Al_Zn with added H near the a-Al2O3/a-InGaZn4O7 interface, z = 0.1 Å into amorphous InGaZn4O7, with z = 0 at interface 1
functional: HSE
remark: one site in one model; the passivant doesn't stay bonded at the defect; its depth differs with its charge; not checked against measurements
binding energy (positive if bound) relative to interstitial H 6.9 Å into the amorphous InGaZn4O7 (Fermi level at the VBM of amorphous InGaZn4O7): -0.34 eV
binding energy (positive if bound) relative to interstitial H 6.9 Å into the amorphous InGaZn4O7 (Fermi level at mid-gap of amorphous InGaZn4O7): -0.34 eV
binding energy (positive if bound) relative to interstitial H 6.9 Å into the amorphous InGaZn4O7 (Fermi level at the CBM of amorphous InGaZn4O7): -0.34 eV